DFT results

At the DFT (r2SCAN) level, Al5 In1 P3 Sb3 (space group P3m1) (remark: doubtful: the gap is so narrow that the bands may be crossed or inverted) shows a theoretical minimum direct band gap of 0.115 eV.

At the hybrid DFT (HSE06) level, Al2 As1 Ga1 P2 (space group I-4m2) ((001) biaxial strain, ε = +3%) shows a theoretical minimum direct band gap of 2.026 eV.

According to r2SCAN+D4, Al1 As1 Ga1 Sb1 (space group P3m1) has a theoretical minimum direct band gap of 0.725 eV.

According to hybrid DFT (HSE06), Mg2 Se4 Si1 (space group Fd-3m) (under an applied pressure of 1.5 GPa) has a theoretical minimum direct band gap of 1.059 eV.

According to PBEsol+D3, Bi1 O1 Se1 (space group I4/mmm) ([001] axis strained uniaxially by +1%) has a theoretical minimum direct band gap of 0.499 eV.

At the CAM-B3LYP level, Al2 As5 B2 Ga1 (space group R3m) shows a theoretical minimum direct band gap of 3.645 eV.

According to LAK, B1 Ge1 Li1 O4 (space group I-4) has a theoretical minimum direct band gap of 6.078 eV.

At the DFT (PBEsol) level, In3AlP3As (space group Amm2) (+2.4% biaxial strain in the (010) plane) shows a theoretical minimum direct band gap of 0.495 eV.

At the hybrid DFT (HSE06) level, 3C-SiC (space group F-43m) shows a theoretical minimum direct band gap of 5.754 eV. Experimentally, SiC (F-43m) has a smallest direct gap of 6.0 eV (cubic, 300 K).

At the hybrid DFT (HSE06) level, CsB2NbO6 (space group R-3m) shows a theoretical minimum direct band gap of 3.756 eV.

At the DD-r2SCANH level, K2CdSiTe4 (space group I-42m) (+3.6% shear strain between [110] and [001]) shows a theoretical minimum direct band gap of 2.339 eV.

At the hybrid DFT (HSE06) level, Tl3OCl (space group C2/m) shows a theoretical minimum direct band gap of 1.177 eV.

At the r2SCAN0 level, Se4 Sr5 Te1 (space group Immm) shows a theoretical minimum direct band gap of 3.904 eV.

According to DD-r2SCANH, BeO (beryllium oxide) (space group F-43m) ((001) biaxial strain, ε = -1.5%) has a theoretical minimum direct band gap of 11.62 eV. Measurements on unstrained BeO (wurtzite, P63mc) find a band gap of 10.5 eV (approximate value).

At the hybrid DFT (HSE06) level, Bi2 Sr2 Zn1 (space group Cmc2_1) shows a theoretical minimum direct band gap of 0.387 eV.

According to PBE0+SOC, CaHfO3 (space group R-3) has a theoretical minimum direct band gap of 7.449 eV.

At the hybrid DFT (HSE06) level, Ba1 Bi1 F1 Sr1 (space group P4/nmm) shows a theoretical minimum direct band gap of 1.334 eV and a mh* (harmonic average over directions) of 0.629 m_e.

At the TASK level, Mg3 Se1 Te3 Zn1 (space group Cm) ((100) biaxial strain, ε = +1.5%) shows a theoretical minimum direct band gap of 3.270 eV.

According to hybrid DFT (HSE06), Ba1 Bi1 Cd1 K2 Sb1 (space group I2_12_12_1) has a theoretical minimum direct band gap of 0.735 eV.

According to optB88-vdW, Ag2 Ba1 S3 Se1 Si1 (space group P1) has a theoretical minimum direct band gap of 1.281 eV.

At the PBEsol+D3 level, Br1 C1 I1 N2 Sr2 (space group Cm) shows a theoretical minimum direct band gap of 3.940 eV.

According to HSE03, stannite-type Cu2CdGeTe4 has a theoretical minimum direct band gap of 0.528 eV.

According to hybrid DFT (HSE06), Mg3 Te7 Zn4 (space group R3m) has a theoretical minimum direct band gap of 2.307 eV.

According to HISS, Mg2 Pb4 S3 Se3 (space group Cm) has a theoretical minimum direct band gap of 1.400 eV and a mh* (harmonic average over directions) of 0.411 m_e.

At the hybrid DFT (HSE06) level, Bi1 Br1 Ca4 Te2 (space group I4/mmm) (under an applied pressure of 1 GPa) shows a theoretical minimum direct band gap of 1.722 eV.

At the hybrid DFT (HSE06) level, Mg2 Se1 Te1 (space group I-42d) (under biaxial strain of +2.4% in the (001) plane, other dimensions fixed) shows a theoretical minimum direct band gap of 2.955 eV.

According to DFT (PBEsol), Mg2 Pb2 S5 Sn1 (space group R3m) (under an applied pressure of 4 GPa) (remark: doubtful: the gap is so narrow that the bands may be crossed or inverted) has a theoretical minimum direct band gap of 0.615 eV.

According to MVS, LiMgGaO3 (space group Imm2) (on the lattice of LiMgInO3) has a theoretical minimum direct band gap of 3.655 eV.

According to DFT (PBEsol), Ac1 Ca1 Ga1 O4 (space group I4mm) (in the unit cell of SrAcGaO4) has a theoretical minimum direct band gap of 3.394 eV.

At the TASK level, As3 Ga3 In1 Sb1 (space group Amm2) (under an applied pressure of 1 GPa) shows a theoretical minimum direct band gap of 0.918 eV.

At the vdW-DF3-opt2 level, Ge1 Pb1 S1 Te1 (space group Cm) shows a theoretical minimum direct band gap of 0.566 eV.

According to hybrid DFT (HSE06), Al2 In1 N4 Sc1 (space group P-4m2) ((001) biaxial strain, ε = +1.6%) has a theoretical minimum direct band gap of 3.252 eV, an energy relative to the unstrained structure of 3.716 meV atom⁻¹ and an avg. in-plane stress (+ = tension) of 2.956 GPa.